First-principles data

[PBEsol] monoclinic ordered GaP₀.₂As₀.₄Sb₀.₄ (0 1 0) surface (Cm), 6.1 Å slab: surface energy = 0.67 J/m²
[r²SCAN] monoclinic MoN₂Ti₃ (1 1 0) surface (C2/m), 11.3 Å slab: surface energy = 2.62 J/m²
[vdW-DF-cx] As₂GaK₂Na, slab cut parallel to the (010) plane, thickness ≈ 7 Å, Rb substituted for the outermost K: ionization energy = 1.36 eV
[LDA] tetragonal Ga₄MgRh₂ (P4₂/mnm): density of states within about 0.4 eV of the Fermi level = 0.400 states/eV per atom
[GW (G0W0 from r²SCAN)] monoclinic ordered W₀.₅Mo₀.₅O₃ (Pm): calculated band gap = 2.89 eV
[HSE06] rhombohedral AgCu₄Pt₂ (112̄0) surface (R3m), 6.7 Å slab (remark: doubtful: it includes the strain energy of another functional's geometry): surface energy = 1.58 J/m²
[PBEsol] hexagonal Fe₆MgP₄ (P6̄m2), P-site As (As_P) (6-fold site), on 1 of 12 sublattice sites: density of states within about 0.4 eV of the Fermi level = 1.043 states/eV per atom
[r²SCAN] tetragonal AgAlHg₂Se₄ (I4̄2m): electron effective mass = 0.06 electron masses